- face-centered cubic Pd, V_{Pd}⁰ defect, 27-atom cell, from the pure elements: PBE defect formation energy 1.27 eV [experiment: Pd (fcc, Fm-3m): vacancy formation energy 1.85 eV]
- CuBiOTe (P4/nmm): PBE+D3(BJ) N(E) within ~0.4 eV of EF 0.144 states/eV per atom
- Ba2OS (#156), (11-20) surface, 6.9 Å film: HSE06@PBE E_vac − E_VBM 4.55 eV
- rock-salt MgO, (001) surface, 4.2 Å film: PW91 EA 2.00 eV [experiment: MgO (Fm-3m): electron affinity 1.2 eV]
- rock-salt ZrC (Fm-3m), (001) surface, 4.7 Å film: PBEsol N(E) within ~0.2 eV of EF 0.108 states/eV per atom
- GaSc3O6 (#148), Sc_{Ga}⁰ defect, 40-atom cell, from the pure elements: PBEsol (remark: doubtful: it includes the strain energy of another functional's geometry) defect formation energy -4.25 eV
- Ge4Si3C (R3m), (11-20) surface, 7.5 Å film: r2SCAN EA 4.78 eV
- GeBiSbTe4 (#11): HSE06@PBE computed VBM–CBM gap 0.67 eV [experiment: GeBiSbTe4 (trigonal, R-3m): band gap 0.2 eV]
- rutile FeF2 (P42/mnm), neutral F vacancy, 24-atom cell: PBEsol net spin magnetization integrated over the cell 0.911 Bohr magnetons, maximum atom-resolved spin moment 3.498 Bohr magnetons
- cubic perovskite BaSnO3, V_{Sn}⁰ defect, 40-atom cell, from the pure elements: revPBE+D3(BJ) defect formation energy 9.72 eV
- AgAl (R-3m), (11-20) surface, 7.4 Å film: PW91 computed VBM–CBM gap 0.00 eV
- In2Te5 (#36), 2D sheet, 2 layers: HSE06@PBE EA 3.86 eV
- FePd (#166), (11-20) surface, 5.4 Å film: PBE E_vac − EF 4.41 eV
- LaPdGa3 (#119), V_{Ga}⁰ defect (5-fold site), 25-atom cell, from the pure elements: LDA defect formation energy 1.64 eV
- Ga4Al2Sb3As3 (Cm), (010) surface, 12.5 Å film: PBEsol surface energy σ 0.60 J/m²
- MgSiP2 (#166), (10-10) surface, 7.1 Å film: LDA (remark: doubtful) N(E) within ~0.2 eV of EF 0.309 states/eV per atom